Computed values

When the aqueous conversion of [Cd(NH2OH)2(H2O)5]²⁺ (distorted pentagonal bipyramidal, singlet, ligand bound by 1 O on N and 1 amine N, protonated at O on N and amine N) to [Cd(NH2OH)2(H2O)3]²⁺ (trigonal bipyramidal, singlet, ligand bound by 2 amine N, protonated at O on N ×2) (balanced by liquid water; ligand, in any protonation state: hydroxylamine) is calculated with PBE0-D3(BJ)/SMD//B3LYP-D4 with no outer waters (remark: not checked against measurements), the standard Gibbs energy change at 25 °C is -3.1 kJ/mol.
We ran PBE0-D3(BJ)/SMD//B3LYP-D4 with no outer waters on the aqueous conversion of [Mn(NH2OH)2(H2O)4]²⁺ (octahedral, sextet, ligand bound by 1 O on N and 1 amine N, protonated at O on N and amine N) to [Mn(NH2OH)2(H2O)4]²⁺ (octahedral, sextet, ligand bound by 2 O on N, protonated at amine N ×2) (ligand, in any protonation state: hydroxylamine) (remark: not checked against measurements) and found that its standard Gibbs energy change at 25 °C is 10.4 kJ/mol.
We ran ωB97M-V/SMD//B3LYP-D4 with 12 explicit outer waters and a learned potential's vibrations on the aqueous conversion of [SnF3]⁻ (trigonal pyramidal, singlet) to [SnF3(H2O)]⁻ (seesaw, singlet) (stoichiometry completed with H₂O(l)) (remark: not checked against measurements; unsure by about 10 kJ/mol) and found that its standard Gibbs energy change at 25 °C is 16.0 kJ/mol.
We ran PBE0-D3(BJ)/SMD//B3LYP-D4 with no outer waters on the aqueous conversion of [Hf(HO2)2(O2)(OH)2]²⁻ (distorted pentagonal bipyramidal, singlet, ligand bound by 4 O and 1 OH, protonated at O and coordinated O) to [Hf(HO2)3(OH)3]²⁻ (pentagonal bipyramidal, singlet, ligand bound by 3 O and 1 OH, protonated at O ×2 and coordinated O) (balanced by liquid water; ligand, in any protonation state: peroxide) (remark: not checked against measurements) and found that its standard Gibbs energy change at 25 °C is 17.9 kJ/mol.
When the aqueous conversion of [MoO2(H3SiO4)(OH)(H2O)2] (distorted octahedral, singlet, ligand bound by 1 O, protonated at O ×3) to [MoO2(H3SiO4)(OH)(H2O)] (trigonal bipyramidal, singlet, ligand bound by 1 O, protonated at O ×3) (balanced by liquid water; ligand, in any protonation state: silicate) is calculated with ωB97M-V/SMD//B3LYP-D4 with no outer waters (remark: not checked against measurements), the standard Gibbs energy change at 25 °C is -5.2 kJ/mol.
We ran r2SCAN-D4/SMD//B3LYP-D4 with no outer waters on the aqueous conversion of [Au(C2H3N3)(H2O)3]³⁺ (square planar, singlet, ligand bound by 1 ring N, protonated at ring N) to [Au(C2H4N3)(OH)(H2O)2]³⁺ (square planar, singlet, ligand bound by 1 ring N, protonated at ring N ×2) (balanced by liquid water; ligand, in any protonation state: 1,2,4-triazole) (remark: not checked against measurements) and found that its standard Gibbs energy change at 25 °C is -8.0 kJ/mol.
When the aqueous conversion of [BaF(H2O)7]⁺ (distorted dodecahedral, singlet) to [BaF(H2O)6]⁺ (capped trigonal prismatic, singlet) (stoichiometry completed with H₂O(l)) is calculated with ωB97M-V/SMD//B3LYP-D4 with no outer waters (remark: not checked against measurements), the standard Gibbs energy change at 25 °C is 13.3 kJ/mol.
When the aqueous conversion of [MoO(OH)3(H2O)] (distorted trigonal bipyramidal, doublet) to [MoO(OH)3(H2O)2] (octahedral, doublet) (stoichiometry completed with H₂O(l)) is calculated with r2SCAN-D4/SMD//B3LYP-D4 with no outer waters (remark: not checked against measurements), the standard Gibbs energy change at 25 °C is 11.6 kJ/mol.
When the aqueous conversion of [TeF4(H2O)] (distorted square pyramidal, singlet) to [TeF4(H2O)2] (octahedral, singlet) (stoichiometry completed with H₂O(l)) is calculated with LC-ωPBE-D3(BJ)/SMD//B3LYP-D4 with no outer waters (remark: not checked against measurements), the standard Gibbs energy change at 25 °C is 17.0 kJ/mol.
When the aqueous conversion of [Ce(HO2)3(H2O)4]⁺ (roughly bicapped square antiprismatic, singlet, ligand bound by 3 O and 3 OH, protonated at coordinated O ×3) to [Ce(HO2)3(H2O)2]⁺ (dodecahedral, singlet, ligand bound by 3 O and 3 OH, protonated at coordinated O ×3) (balanced by liquid water; ligand, in any protonation state: peroxide) is calculated with r2SCAN-D4/SMD//B3LYP-D4 with no outer waters (remark: not checked against measurements), the standard Gibbs energy change at 25 °C is 18.1 kJ/mol.
We ran ωB97M-V/SMD//B3LYP-D4 with no outer waters on the aqueous conversion of [ScF(OH)(H2O)4]⁺ (octahedral, singlet) to [ScF(OH)(H2O)5]⁺ (pentagonal bipyramidal, singlet) (stoichiometry completed with H₂O(l)) (remark: not checked against measurements) and found that its standard Gibbs energy change at 25 °C is 18.9 kJ/mol.
When the aqueous conversion of [Cu(H2PO4)(H2O)5]⁺ (octahedral, doublet, ligand bound by 1 phosphoryl O, protonated at phosphoryl O ×2) to [Cu(H2PO4)(H2O)3]⁺ (square planar, doublet, ligand bound by 1 phosphoryl O, protonated at phosphoryl O ×2) (balanced by liquid water; ligand, in any protonation state: phosphate) is calculated with LC-ωPBE-D3(BJ)/SMD//B3LYP-D4 with no outer waters (remark: not checked against measurements), the standard Gibbs energy change at 25 °C is 1.0 kJ/mol.
When the aqueous conversion of [HfCl3(H2O)5]⁺ (dodecahedral, singlet) to [HfCl3(H2O)4]⁺ (pentagonal bipyramidal, singlet) (stoichiometry completed with H₂O(l)) is calculated with PBE0-D3(BJ)/SMD//B3LYP-D4 with no outer waters (remark: not checked against measurements), the standard Gibbs energy change at 25 °C is -21.1 kJ/mol.
We ran r2SCAN-D4/SMD//B3LYP-D4 with no outer waters on the aqueous conversion of [VOCl2(OH)(H2O)]⁻ (distorted trigonal bipyramidal, doublet) to [VOCl2(OH)(H2O)2]⁻ (octahedral, doublet) (stoichiometry completed with H₂O(l)) (remark: not checked against measurements) and found that its standard Gibbs energy change at 25 °C is 13.6 kJ/mol.
When the aqueous conversion of [In(C2H6O2)(H2O)5]³⁺ (octahedral, singlet, ligand bound by 1 alcohol OH, protonated at alcohol O and coordinated alcohol O) to [In(C2H6O2)(H2O)6]³⁺ (capped trigonal prismatic, singlet, ligand bound by 1 alcohol OH, protonated at alcohol O and coordinated alcohol O) (balanced by liquid water; ligand, in any protonation state: ethylene glycol) is calculated with ωB97M-V/SMD//B3LYP-D4 with no outer waters (remark: not checked against measurements), the standard Gibbs energy change at 25 °C is 10.8 kJ/mol.
We ran ωB97M-V/SMD//B3LYP-D4 with no outer waters on the aqueous conversion of [RuF3(OH)(H2O)2] (octahedral, triplet) to [RuF3(OH)(H2O)2] (octahedral, singlet) (remark: not checked against measurements) and found that its standard Gibbs energy change at 25 °C is 68.2 kJ/mol.
When the aqueous conversion of [Hf(C6H5O7)(OH)2(H2O)2]⁻ (capped octahedral, singlet, ligand bound by 1 alcohol O and 2 carboxyl O, protonated at carboxyl O) to [Hf(C6H5O7)(OH)2(H2O)]⁻ (octahedral, singlet, ligand bound by 1 alcohol OH and 2 carboxyl O, protonated at coordinated alcohol O) (balanced by liquid water; ligand, in any protonation state: citrate) is calculated with PBE0-D3(BJ)/SMD//B3LYP-D4 with no outer waters (remark: not checked against measurements), the standard Gibbs energy change at 25 °C is -8.1 kJ/mol.
When the aqueous conversion of [NiCl4(H2O)2]²⁻ (octahedral, triplet) to [NiCl4(H2O)]²⁻ (square pyramidal, triplet) (stoichiometry completed with H₂O(l)) is calculated with PBE0-D3(BJ)/SMD//B3LYP-D4 with no outer waters (remark: not checked against measurements; a species may have a lower form), the standard Gibbs energy change at 25 °C is -9.1 kJ/mol.
We ran r2SCAN-D4/SMD//B3LYP-D4 with no outer waters on the aqueous conversion of [Pb(OH)2(H2O)2] (distorted seesaw, singlet) to [Pb(OH)2] (bent, singlet) (stoichiometry completed with H₂O(l)) (remark: not checked against measurements) and found that its standard Gibbs energy change at 25 °C is -0.1 kJ/mol.
When the aqueous conversion of [Pd(NH2OH)(OH)(H2O)2]⁺ (square planar, singlet, ligand bound by 1 amine N, protonated at O on N) to [Pd(NH2O)(H2O)2]⁺ (square planar, singlet, ligand bound by 1 O on N and 1 amine N) (balanced by liquid water; ligand, in any protonation state: hydroxylamine) is calculated with r2SCAN-D4/SMD//B3LYP-D4 with no outer waters (remark: not checked against measurements), the standard Gibbs energy change at 25 °C is 3.6 kJ/mol.
We ran PBE0-D3(BJ)/SMD//B3LYP-D4 with no outer waters on the aqueous conversion of [Fe(NH3)2(H2O)4]²⁺ (octahedral, quintet) to [Fe(NH3)2(H2O)3]²⁺ (trigonal bipyramidal, quintet) (stoichiometry completed with H₂O(l)) (remark: not checked against measurements) and found that its standard Gibbs energy change at 25 °C is 4.2 kJ/mol.
We ran ωB97M-V/SMD//B3LYP-D4 with no outer waters on the aqueous conversion of [CuF(H2O)5]⁺ (octahedral, doublet) to [CuF(H2O)4]⁺ (square pyramidal, doublet) (stoichiometry completed with H₂O(l)) (remark: not checked against measurements) and found that its standard Gibbs energy change at 25 °C is 1.8 kJ/mol.
When the aqueous conversion of [WO(H2PO4)2(OH)2(H2O)] (distorted octahedral, singlet, ligand bound by 2 phosphoryl O, protonated at phosphoryl O ×4) to [WO2(H2PO4)(H3PO4)(OH)(H2O)] (octahedral, singlet, ligand bound by 2 phosphoryl O, protonated at phosphoryl O ×5) (balanced by liquid water; ligand, in any protonation state: phosphate) is calculated with PBE0-D3(BJ)/SMD//B3LYP-D4 with no outer waters (remark: not checked against measurements), the standard Gibbs energy change at 25 °C is -2.5 kJ/mol.
When the aqueous conversion of [As(C3H2O4)(OH)4]⁻ (trigonal bipyramidal, singlet, ligand bound by 1 carboxyl O) to [As(C3H3O4)(OH)5]⁻ (octahedral, singlet, ligand bound by 1 carboxyl O, protonated at carboxyl O) (balanced by liquid water; ligand, in any protonation state: malonate) is calculated with PBE0-D3(BJ)/SMD//B3LYP-D4 with no outer waters (remark: not checked against measurements), the standard Gibbs energy change at 25 °C is 19.6 kJ/mol.